crystal & space group & case & functional & remark & result \\
\hline
N_O in low-density a-InGaZnO$_{4}$ (5.53 g/cm³) & - & at an O site originally bonded to Ga at 1.86 Å, Zn at 1.94 Å, In at 2.32 Å, In at 2.40 Å & HSE06 (relaxed in HSE06) & a learned potential made the glass; not checked against measurements, and a related check on crystals missed; one site in one model & energy of reaction of ½N$_{2}$ with the oxygen vacancy of charge 0 to give a filled site of charge -1 (Fermi level at the bottom of the conduction band, negative if energetically favourable) 0.26 eV; energy of reaction of ½N$_{2}$ with the oxygen vacancy of charge +2 to give a filled site of charge -1 (Fermi level at the bottom of the conduction band, negative if energetically favourable) -0.01 eV \\
Al diffusing along the Σ11 (113)[1$\bar{1}$0] STGB of fcc Cu & - & - & RPBE & the same calculation in r2SCAN missed its lab check & ΔE for moving the solute from its most stable bulk Cu site to the segregation site (negative = downhill) -0.06 eV \\
the gas-phase ligand exchange InCl3 + AlI3 → InCl2I + AlClI2 & - & - & CCSD(T)//ωB97X-D3(BJ) & not checked against measurements & ΔH of reaction at 298 K -41.3 kJ mol⁻¹ \\
vapor-phase conversion of Ir(CH$_{2}$CHCH$_{2}$)(CO)$_{2}$ into Ir(CH$_{2}$CHCH$_{2}$)(SiH$_{3}$)$_{2}$(CO)$_{2}$ via Si$_{2}$H$_{6}$ oxidative addition & - & - & PW6B95-D3(BJ)//ωB97X-D3(BJ) & the same calculation in ωB97M-V missed its lab check on transition metals' reaction enthalpies & ΔH of reaction at 298 K -104.0 kJ mol⁻¹ \\
amorphous In-Zn oxide (In:Zn = 1:1) & - & In atom (neighbours O at 2.15, 2.21, 2.30 and 2.31 Å; nearest metal Zn at 3.13 Å; 2.02 Å from the defect) with the most spin in its sphere at an O vacancy (charge +1; the missing O was bonded to 2 In and 1 Zn; nearest metals In at 2.0 Å, Zn at 2.1 Å, In at 2.3 Å, In at 3.1 Å and Zn at 3.8 Å) & HSE06 on r2SCAN geometries & a learned potential made the glass; it may ionize in a larger cell; this form is never the stable one in HSE06 & integrated s spin density within the atom's PAW sphere 0.187 electrons; p-orbital spin population in the atom's PAW sphere 0.077 electrons; local d spin magnetization in the PAW sphere 0.003 electrons \\
amorphous Al$_{2}$O$_{3}$ surface with an OH density of 7.2 nm⁻² & - & reaction Mo(C6H6)2 → Mo(C6H6)* + C6H6 at a full inhibitor layer of acetic acid (bound by AcOH + OH* → C2H3O2* + H2O; 5.4 per nm²), less one molecule per cell,, 1.11 nm² cell & r2SCAN+rVV10 & an unconfirmed saddle; one patch of a glass that a learned potential made; the reference layer relaxed to a lower form; the slab has a lower form & d(Mo–O) of the reacting pair at the TS 3.38 angstrom; shortest of 6 reacting Mo–C distances in the TS geometry 2.22 angstrom; longest of the 6 reacting Mo–C distances at the transition state 3.45 angstrom \\
CrO⁺ + Cl + 2e⁻ channel in electron ionization of gaseous CrOCl & - & - & CCSD(T)//ωB97X-D3(BJ) & not checked against measurements; some of this molecule's thresholds have a large triples correction; spin-contaminated & thermochemical threshold at 0 K 12.61 eV \\
rutile tin dioxide & - & missing O atom paired with substitutional In on the Sn site (v$_{O}$–In$_{Sn}$), in its lowest form at each charge & HSE06 & not checked against measurements & V$_{rel}$ (q = +1, E$_{F}$ = VBM) 4.2 Å3; Ω$_{rel}$ for q = +1 with E$_{F}$ at the conduction-band minimum 13.0 Å3; formation energy shift per percent of tensile biaxial (001) strain, q = +1, at E$_{F}$ = E$_{V}$ -36 meV/%; rate of change of formation energy with axial tensile strain, stress applied along [100] only, charge +1, electron chemical potential at the valence band maximum -7 meV/% \\
oxygen vacancy in amorphous mixed In–Ga oxide, metal ratio In:Ga = 1:2 & - & 180-atom sample no. 8 & HSE06 + transition-state theory with r2SCAN prefactors & a learned potential made the glass; not checked against measurements; corrected for the glass's own relaxation; a lower path may be missing & log D (base 10, D in cm²/s) for the +2 charge state at 100 °C -28.1; log D (base 10, D in cm²/s) for the +2 charge state at 200 °C -22.2; log D (base 10, D in cm²/s) for the +2 charge state at 300 °C -18.3; log D (base 10, D in cm²/s) for the +2 charge state at 400 °C -15.5 \\
(0001) surface of GaN, hydrogen-terminated away from the reaction site & - & reaction GaCl3(g) + NH2* → NH(GaCl2)* + HCl(g) (exchange with a surface group; the two bonds swap partners) at a surface Ga atom, H on three top atoms in four, a neighbouring Ga bears H, 1.05 nm² cell & RPBE//r2SCAN+rVV10 & not checked against measurements; the surface rearranged as it relaxed & E$_{a}$ from the adsorbed state 1.71 eV; ΔE‡ measured from the infinitely separated reactants 0.44 eV; reverse reaction barrier relative to the adsorbed product state 0.09 eV; max(E$_{j}$ − E$_{i}$) over all states i and later states j of the reaction path, including the desorbed state 1.71 eV \\
an O vacancy near the interface of amorphous Al2O3 on β-Ga2O3(-201) & - & 0.7 Å into the amorphous Al2O3 from interface 2, at a site bonded to 2 Al + 2 Ga, Fermi level at the VBM of β-Ga2O3, against O2 molecules & HISS & one site in one model; not checked against measurements & formation energy, charge state +1 1.46 eV; formation energy, charge state 0 5.92 eV \\
CCHO + O → CCO + OH reaction with all species adsorbed on Ru(10$\bar{1}$1) & - & - & optB88-vdW//rev-vdW-DF2 & the same calculation in rev-vdW-DF2 missed its lab check & activation energy relative to the separately adsorbed reactants 1.60 eV \\
aqueous conversion of [Ce(HO2)2(H2O)5]²⁺ (tricapped trigonal prismatic, singlet, ligand bound by 2 O and 2 OH, protonated at coordinated O ×2) to [Ce(HO2)2(H2O)6]²⁺ (bicapped square antiprismatic, singlet, ligand bound by 2 O and 2 OH, protonated at coordinated O ×2) & - & balanced by liquid water; ligand, in any protonation state: peroxide & ωB97M-V/SMD//B3LYP-D4 with 12 explicit outer waters and a learned potential's vibrations & not checked against measurements; unsure by about 10 kJ/mol & standard ΔG at 25 °C 22.0 kJ mol⁻¹ \\
CH2CHCH adsorbed on Al/Rh-terminated RhAl(110) & - & - & r2SCAN+rVV10//rev-vdW-DF2 & the same calculation in rev-vdW-DF2 missed its lab check & formation energy referenced to gas-phase CH$_{4}$ and H$_{2}$ 3.45 eV \\
Nb$_{7}$B$_{6}$C$_{3}$ & Cmmm & r2SCAN structure, axes a < c < b & PBEsol & - & ballistic-limit conductance per cross-sectional area, current crossing the (001) plane 0.361 ×10¹⁵ S/m²; ballistic-limit conductance per cross-sectional area, current crossing the (100) plane 0.377 ×10¹⁵ S/m²; ballistic-limit conductance per cross-sectional area, current crossing the (010) plane 0.181 ×10¹⁵ S/m²; ballistic-limit conductance per cross-sectional area, current crossing the (110) plane 0.376 ×10¹⁵ S/m²; ballistic-limit conductance per cross-sectional area, current crossing the (101) plane 0.366 ×10¹⁵ S/m²; ballistic-limit conductance per cross-sectional area, current crossing the (011) plane 0.360 ×10¹⁵ S/m² \\
amorphous In-Ga-Zn-O (In:Ga:Zn = 2:1:1) & - & Ga atom (bonded to 4 O at 1.82 to 1.91 Å) (the lower in coupling of 2 such), defect-free, quenched sample 1 & r²SCAN & such values missed their lab check; a learned potential made the glass & NQCC C_Q for Ga-71 19.6 MHz; EFG tensor asymmetry 0.49 \\
polar orthorhombic (Pca21) HfO2 with Co on 3.12% of the cation sites and compensating vacancies on 1.56% of the O sites & - & stress-free, one quasi-random Hf31CoO63 cell, uniform polarization reversal through the tetragonal structure & r2SCAN+rVV10 & - & mean anion displacement between the two polarization states, relative to the cations 0.542 angstrom; effective charge per anion over the polarization reversal path -1.94 e \\
AlH$_{3}$* + ScI$_{3}$* → AlH$_{3}$I* + ScI$_{2}$* on Al$_{3}$Sc(111) (Al/Sc termination) & - & - & optB88-vdW//rev-vdW-DF2 & this method puts whole depositions too far uphill; a pose with a barely broken bond is lower & reaction energy for separately adsorbed reactants and products 1.52 eV \\
nickel disilicide & Fm$\bar{3}$m & r2SCAN structure & LAK & - & ρλ at constant λ 14.3 ×10⁻¹⁶ Ω m² \\
one Cr atom on free-standing monolayer 1H-WSe2 with a vacancy of one W and all its six Se neighbours & - & - & RPBE on r2SCAN+rVV10 geometries & the same calculation in r2SCAN+rVV10 missed its lab check; the empty opening is metastable & maximum binding energy over all sites, relative to the free atom (positive = bound) 4.48 eV; energy at the most stable site relative to an adatom on the pristine sheet -4.08 eV \\
gaseous W(O)H2 & - & name: dihydridooxotungsten & binary-encounter-Bethe (BEB) theory on Hartree-Fock orbitals with an ωB97M-V threshold & not checked against measurements; Hartree-Fock's electronic state may differ from DFT's & electron-impact total ionization cross section (TICS) at 70 eV 6.78 Å²; electron-impact total ionization cross section (TICS) at 100 eV 6.65 Å²; electron-impact total ionization cross section (TICS) at 200 eV 5.40 Å²; electron-impact total ionization cross section (TICS) at 500 eV 3.25 Å²; electron-impact total ionization cross section (TICS) at 1000 eV 1.99 Å² \\
reaction Mo(CH$_{2}$CHCH$_{2}$)* + H* → Mo* + CH$_{3}$CHCH$_{2}$* on Mo(321) & - & - & rev-vdW-DF2 & this method missed its lab check; the saddle is only one stage's, and another may be higher; DFT didn't follow the whole path & activation energy relative to the separately adsorbed reactants 1.20 eV \\
F-terminated amorphous HfO$_{2}$ (6.7 F nm⁻²) & - & reaction F* + BuSH → SBu* + HF (BuSH = butanethiol), 1.19 nm² cell, gas at 10 Pa & transition-state theory on HSE06-D3(BJ)//r2SCAN+rVV10 & r2SCAN+rVV10 missed its lab check on sticking probabilities; includes a rearrangement of the surface; one patch of a glass that a learned potential made; other bonds change too; the slab has a lower form & base-10 logarithm of the per-site net rate in s⁻¹ at 150 °C, assuming no competing reactions -5.4; base-10 logarithm of the per-site net rate in s⁻¹ at 250 °C, assuming no competing reactions -2.0; base-10 logarithm of the per-site net rate in s⁻¹ at 350 °C, assuming no competing reactions -1.5; base-10 logarithm of the per-site net rate in s⁻¹ at 450 °C, assuming no competing reactions -1.3 \\
Mo$_{3}$Al & Pm$\bar{3}$n & freestanding [111]-oriented nanowire, 0.42 nm in diameter,, 8 atoms per repeat, as Al2Mo6, 300 K, current along the wire & PBEsol on rescaled r2SCAN geometries & not checked against measurements; partly reconstructed from the ideal cut; functionals differ widely on its moments; its moments gain little, and may vanish with more k-points; very sensitive to the Fermi level & ballistic-limit conductance (chemical potential shift Δμ = -0.2 eV) 1.02 G₀; ballistic-limit conductance (chemical potential shift Δμ = -0.1 eV) 0.960 G₀; ballistic-limit conductance (chemical potential shift Δμ = +0.1 eV) 0.850 G₀; ballistic-limit conductance (chemical potential shift Δμ = +0.2 eV) 1.09 G₀ \\
isolated neutral H–Sc atom pair & - & lowest electronic state found & scalar-relativistic r2SCAN & - & energy of the highest occupied orbital at an internuclear distance of 1.2 Å -3.93 eV; energy of the highest occupied orbital at an internuclear distance of 1.3 Å -3.93 eV; energy of the highest occupied orbital at an internuclear distance of 1.4 Å -2.56 eV \\
amorphous In-Ga-Zn-O (In:Ga:Zn = 2:3:1) & - & O atom (bonded to 2 In and 2 Ga; 2.74 Å from the defect) at interstitial H (charge +1; as a hydroxyl; nearest metals Ga at 2.4 Å, In at 2.6 Å, In at 2.9 Å, Zn at 3.0 Å and Ga at 3.1 Å) & r²SCAN & not checked against measurements; a learned potential made the glass; includes a lasting rearrangement of the glass; without the cell's charged background, about 0.2 eV higher per unit of positive charge; with the core hole its sign may differ & initial-state O 1s core-level binding energy shift relative to the O average in the defect-free film 0.30 eV; O 1s BE shift (initial state only, same atom, defective minus pristine) -0.01 eV \\
β-Si$_{3}$N$_{4}$(0001) substrate with reactive-site densities of 6.0 NH$_{2}$/nm² and 6.0 NH/nm² & - & reaction N-H* + SiHCl3 → N-SiHCl2* + HCl (first ligand exchange), 1.50 nm² cell & transition-state theory on ωB97M-V//r2SCAN+rVV10 & r2SCAN+rVV10 missed its lab check on barriers; a lower path may exist & log10 r (r in s⁻¹ per free site), from the gas phase at 1 Torr and 100 °C 2.3; log10 r (r in s⁻¹ per free site), from the gas phase at 1 Torr and 200 °C 1.9; log10 r (r in s⁻¹ per free site), from the gas phase at 1 Torr and 300 °C 1.7; log10 r (r in s⁻¹ per free site), from the gas phase at 1 Torr and 400 °C 1.6 \\
cobalt monosilicide & P2$_{1}$3 & unsupported (100) film with a thickness of 2.41 nm, made, 44 atomic layers, both faces Co/Si-terminated and cut 0.87 Å above the next Co/Si layer, 300 K, current along the more conductive in-plane <100> axis & PBEsol + non-self-consistent spin-orbit coupling on rescaled r2SCAN geometries & not checked against measurements; functionals differ widely on its moments & ballistic conductance per unit width at E − E$_{F}$ = -0.2 eV 7.81 G₀/nm; ballistic conductance per unit width at E − E$_{F}$ = -0.1 eV 5.36 G₀/nm; ballistic conductance per unit width at E − E$_{F}$ = +0.1 eV 5.70 G₀/nm; ballistic conductance per unit width at E − E$_{F}$ = +0.2 eV 5.99 G₀/nm \\
Ca-Hf co-doped wurtzite AlN with 16.7% Ca and 16.7% Hf on the cation sites & - & stress-free, one quasi-random Al32Ca8Hf8N48 cell & r2SCAN+rVV10 & not checked against measurements & a-axis length 3.298 angstrom; lattice parameter c 5.140 angstrom \\
niobium & Im$\bar{3}$m & unsupported (110) film with a thickness of 0.23 nm, made, 1 atomic layer, 300 K, current along [001] & r²SCAN & not checked against measurements & ballistic conductance per unit width at E − E$_{F}$ = -0.2 eV 7.65 G₀/nm; ballistic conductance per unit width at E − E$_{F}$ = -0.1 eV 7.77 G₀/nm; ballistic conductance per unit width at E − E$_{F}$ = +0.1 eV 8.23 G₀/nm; ballistic conductance per unit width at E − E$_{F}$ = +0.2 eV 8.57 G₀/nm \\
LuPd$_{2}$Si$_{2}$ & I4/mmm & r2SCAN structure & LAK & - & ballistic-limit conductance per cross-sectional area, current crossing the (001) plane 0.837 ×10¹⁵ S/m²; ballistic-limit conductance per cross-sectional area, current crossing the (100) plane 0.584 ×10¹⁵ S/m²; ballistic-limit conductance per cross-sectional area, current crossing the (110) plane 0.557 ×10¹⁵ S/m²; ballistic-limit conductance per cross-sectional area, current crossing the (101) plane 0.637 ×10¹⁵ S/m²; ballistic-limit conductance per cross-sectional area, current crossing the (111) plane 0.580 ×10¹⁵ S/m² \\
amorphous In-Ga-Zn-O (In:Ga:Zn = 5:1:6) & - & O atom (bonded to 3 In and 1 Zn; 3.31 Å from the defect) at interstitial H (charge +1; as a hydroxyl; nearest metals Zn at 2.3 Å, In at 2.4 Å, In at 2.5 Å, Zn at 2.6 Å and In at 3.0 Å) & r²SCAN & not checked against measurements; a learned potential made the glass; without the cell's charged background, about 0.2 eV higher per unit of positive charge; with the core hole its sign may differ & initial-state O 1s core-level binding energy shift relative to the O average in the defect-free film -0.30 eV; O 1s BE shift (initial state only, same atom, defective minus pristine) 0.09 eV \\